Computed values

At the GGA-PBEsol level, monoclinic CuNiCo in Cm shows an atomic volume of 10.7 Å3/atom.
At the PBE+D4 level, rhombohedral AuTlP<sub>2</sub> in R3m shows an E<sub>form</sub> of 0.30 eV atom⁻¹.
At the DFT-LDA level, trigonal Sn<sub>2</sub>ZnNi in P-3m1 (remark: without LO-TO splitting) shows a highest optical phonon frequency at Γ of 241 cm-1.
According to r²SCAN, orthorhombic GeScBiTe<sub>4</sub> in Cccm has a theoretical energy gap of 0.00 eV.
According to rev-vdW-DF2, hexagonal AlB<sub>2</sub>N<sub>3</sub> in P-6m2 has an atomic volume of 10.8 Å3/atom.
According to WC, trigonal AlInScN<sub>3</sub> in P3m1 (+0.5% biaxial strain in the (0001) plane) has an energy relative to the unstrained structure of 0.728 meV/atom and an average in-plane normal stress (+ tensile, − compressive) of 2.425 GPa.
According to vdW-DF, rhombohedral ScCuPCl in R3m has a magnetic moment per atom of 0.00 Bohr magnetons per atom.
At the DFT-LDA level, ferroelectric orthorhombic zirconium oxide (remark: doubtful: it includes the strain energy of another functional's geometry) shows an E<sub>form</sub> of -3.82 eV atom⁻¹. Experimentally, ZrO2 (monoclinic, P21/c) has a formation enthalpy of -261.5 kcal/mol (298 K).